Calculated properties

[r²SCAN+rVV10] amorphous SiO2 with 4.1 OH per nm², reaction [C8H17O3P]H* + MoO2Cl2 → [C8H17O3P]MoO2Cl* + HCl at a full inhibitor layer of octylphosphonic acid (bound by OctPO3H2 + OH* → PC8H18O3* + H2O; 4.1 per nm²), 1.45 nm² cell (remark: an unconfirmed saddle; one patch of a glass that a learned potential made; the slab has a lower form): reacting H–Cl bond distance at the saddle point = 1.41 Å, reacting Mo–O bond distance at the saddle point = 2.17 Å, reacting O–H bond distance at the saddle point = 1.45 Å, reacting Mo–Cl bond distance at the saddle point = 2.63 Å
[rev-vdW-DF2//r²SCAN+rVV10] TiN (100), bare, reaction [CHO2]* + Mo(CO)6 → [CHO2]Mo(CO)5* + CO at a full inhibitor layer of HCOOH (bound by HCOOH → CHO2* + ½ H2; 5.6 per nm²), A = 1.78 nm² per cell (remark: not checked against measurements; from a constrained structure, not a true saddle; its electronic state is in doubt): barrier height measured from the adsorbed state = 1.89 eV
[rev-vdW-DF2//r²SCAN+rVV10] clean (111) facet of Rh, reaction Ru(tmm)(CO)3 → C7H5O3Ru* + H* (by C-H scission; Ru(tmm)(CO)3 = tricarbonyl(trimethylenemethane)ruthenium) at a full inhibitor layer of aniline (bound by aniline → C6H6N* + ½ H2; 3.0 per nm²), less one molecule per cell,, A = 0.99 nm² per cell (remark: not checked against measurements; its electronic state is in doubt; r2SCAN+rVV10's magnetism here may be an artefact): TS energy relative to separated reactants = 0.12 eV, barrier height measured from the adsorbed state = 0.76 eV, ΔE‡ shift of the TS level by the inhibitor (inhibited − uninhibited, best site on each) = 2.99 eV, E(adsorbed products) − E(separated reactants) = -0.52 eV
[transition-state theory on optB88-vdW//r²SCAN+rVV10] bare Ru(0001), reaction CoCp(CO)2 → Co(C5H5)(CO)* + CO* (CoCp(CO)2 = dicarbonyl(cyclopentadienyl)cobalt) at a full inhibitor layer of acetic acid (bound by AcOH → C2H3O2* + ½ H2; 7.6 per nm²), 1.57 nm² cell, gas at 10 Pa (remark: not checked against measurements; from a constrained structure, not a true saddle; its electronic state is in doubt; the inhibitors move aside, over an unknown barrier; with estimated vibrations): log k (base 10, k in s⁻¹) for the surface reaction from the adsorbed state at 250 °C = -52.4
[r²SCAN+rVV10] clean (110) facet of W, reaction [C6H6N]* + Hf(MeCp)2Me(OMe) → Me* + [C6H6N]Hf(MeCp)2(OMe)* (Hf(MeCp)2Me(OMe) = methoxo(methyl)bis(methylcyclopentadienyl)hafnium) at a full inhibitor layer of aniline (bound by aniline → C6H6N* + ½ H2; 2.7 per nm²), A = 1.48 nm² per cell (remark: not checked against measurements; an unconfirmed saddle): TS energy relative to separated reactants = 0.42 eV, barrier height measured from the adsorbed state = 1.42 eV
[transition-state theory on rev-vdW-DF2//r²SCAN+rVV10] amorphous HfO2 surface with an OH density of 6.7 nm⁻², reaction [C6H5N]H* + LaCp3 → [C6H5N]La(C5H5)2* + CpH (LaCp3 = tris(cyclopentadienyl)lanthanum) at a full inhibitor layer of aniline (bound by aniline + OH* → C6H6N* + H2O; 4.2 per nm²), less one molecule per cell,, cell footprint 1.19 nm², gas pressure set to 10 Pa (remark: not checked against measurements; one patch of a glass that a learned potential made; with estimated vibrations): Arrhenius activation energy of the reaction from the adsorbed state at 250 °C = 1.91 eV, log k (base 10, k in s⁻¹) for the surface reaction from the adsorbed state at 250 °C = -5.4, log10 of the reverse rate constant in s⁻¹ at 250 °C = 10.1, log10 of the reactive sticking coefficient at 250 °C = -16.5
[transition-state theory on optB88-vdW//r²SCAN+rVV10] (110) face of molybdenum with a half monolayer of atomic oxygen adsorbed in threefold hollow positions (2×1 periodicity), bis(ethylcyclopentadienyl)ruthenium adsorbed on a full inhibitor layer of (dimethylamino)trimethylsilane (bound by SiMe3(NMe2) → SiC3H9* + C2H6N*; 1.1 per nm²), cell footprint 1.82 nm², gas pressure set to 10 Pa (remark: not checked against measurements; with estimated vibrations): log10(θ) at adsorption-desorption equilibrium for the intact molecule, 250 °C, reactions ignored = -4.7
[transition-state theory on HSE06-D3(BJ)//r²SCAN+rVV10] amorphous WO3 surface bearing 4.1 OH groups per square nanometer, a model of the native oxide on W metal, MoCl5 adsorbed on a full inhibitor layer of ethanol (bound by EtOH + OH* → C2H5O* + H2O; 3.4 per nm²), less one molecule per cell,, A = 1.46 nm² per cell (remark: not checked against measurements; one patch of a glass that a learned potential made; with estimated vibrations): activation energy of non-dissociative desorption at 400 °C (Arrhenius) = 1.07 eV, log10(k_des/s⁻¹) for molecular desorption at 250 °C = 7.3, log10(k_des/s⁻¹) for molecular desorption at 400 °C = 9.7, log10(k_des/s⁻¹) for molecular desorption at 550 °C = 11.1
[r²SCAN+rVV10] clean (111) facet of Cu, reaction C4H7O2* → C4H7O* + O* at a full inhibitor layer of butanoic acid (bound by nPrCOOH → C4H7O2* + ½ H2; 6.1 per nm²), A = 1.48 nm² per cell (remark: this method missed its lab check on layers' densities and losses; the products may lie far above their lowest places): ΔE_rxn (adsorbed products) = 1.77 eV
[transition-state theory on optB88-vdW//r²SCAN+rVV10] amorphous Ta2O5 with 4.7 OH per nm², carrying the product of O-H* + MoO2(acac)2 → O-MoO2(acac)* + Hacac, H2 adsorbed, 1.27 nm² cell, gas at 10 Pa (remark: not checked against measurements; one patch of a glass that a learned potential made; the precursor's own reaction is doubtful; the reference surface relaxed to a lower form; the slab has a lower form): log10(θ) at adsorption-desorption equilibrium for the intact molecule, 250 °C, reactions ignored = -7.6
[rev-vdW-DF2//r²SCAN+rVV10] clean distorted cubic-phase TaN(100), reaction [C2H3O2]* + MoO2Cl2 → Cl* + [C2H3O2]MoO2Cl* at a full inhibitor layer of acetic acid (bound by AcOH → C2H3O2* + ½ H2; 5.2 per nm²), A = 1.54 nm² per cell (remark: not checked against measurements; in the adsorbed product the ligand only bridges to the surface; its electronic state is in doubt; the ideal slab's distortion is peculiar to this cell): E(adsorbed products) − E(separated reactants) = -0.40 eV
[transition-state theory on HSE06-D3(BJ)//r²SCAN+rVV10] amorphous Al2O3 surface with an OH density of 7.2 nm⁻², reaction O-[C3H9Si]* + MoO2(acac)2 → O-MoO(acac)2(O[C3H9Si])* (MoO2(acac)2 = bis(acetylacetonato)dioxomolybdenum) at a full inhibitor layer of (dimethylamino)trimethylsilane (bound by SiMe3(NMe2) + H* → SiC3H9* + C2H7N; 2.7 per nm²), cell footprint 1.11 nm², gas pressure set to 10 Pa (remark: not checked against measurements; one patch of a glass that a learned potential made; the product can fall back, so it assumes a further step that takes 1 s; the slab has a lower form; with estimated vibrations): log10(r_net / s⁻¹) per site at 150 °C, competing reactions neglected = -22.5, log10(r_net / s⁻¹) per site at 250 °C, competing reactions neglected = -21.6, log10(r_net / s⁻¹) per site at 350 °C, competing reactions neglected = -20.9
[transition-state theory on optB88-vdW//r²SCAN+rVV10] a-Si3N4 with an areal density of 4.3 per nm² for NH2 and 4.3 per nm² for NH, reaction Mo(CO)6 → MoC6O6(NH2)* (in which the surface's Si-N bond parts, with what it took from the surface in brackets) at a full inhibitor layer of octylphosphonic acid (bound by OctPO3H2 + NH2* → PC8H18O3* + NH3; 4.3 per nm²), less one molecule per cell,, cell footprint 1.16 nm², gas pressure set to 10 Pa (remark: not checked against measurements; from a constrained structure, not a true saddle; its edge-sharing tetrahedra may be unusually reactive; one patch of a glass that a learned potential made; the reference layer relaxed to a lower form; the slab has a lower form; with estimated vibrations): log k (base 10, k in s⁻¹) for the surface reaction from the adsorbed state at 250 °C = -31.3